Computed values

r2SCAN gives hexagonal VPrGe3 [P6_3/mmc] an orbital-resolved DOS at E_F for Pr 5d (eV⁻¹ per Pr atom) of 0.057, an orbital-resolved DOS at E_F for V 3d (eV⁻¹ per V atom) of 0.45, an orbital-resolved DOS at E_F for Ge 4s (eV⁻¹ per Ge atom) of 0.002 and an orbital-resolved DOS at E_F for Ge 4p (eV⁻¹ per Ge atom) of 0.059.

r2SCAN predicts that orthorhombic ScNa3Si2O7 [Pnma] has a principal EFG component V_zz at the Sc site of -2.73 ×10²¹ V/m², a (V_xx − V_yy)/V_zz at the Sc site of 0.48, a modulus of the scandium nuclear quadrupole coupling e²Qq/h of 14.5 MHz, a highest NQR transition frequency for Sc of 3.04 MHz, a principal EFG component V_zz at the Si site of 2.48 ×10²¹ V/m² and a (V_xx − V_yy)/V_zz at the Si site of 0.27.

r2SCAN gives hexagonal Al3Hf4C6 [P6_3/mmc] an unscreened plasma frequency of 3.34 eV, a root-mean-square Fermi velocity of 8.87 ×10⁵ m/s, a λ × ρ_0 of 39.1 ×10⁻¹⁶ Ω m², a minimum plasma frequency of 0.45 eV, a maximum plasma frequency of 4.08 eV and a ρλ product along the best axis of 26.2 ×10⁻¹⁶ Ω m².

r2SCAN predicts that Y2Pd4Pt2B [P4/mmm] has an E_form of -0.90 eV per atom.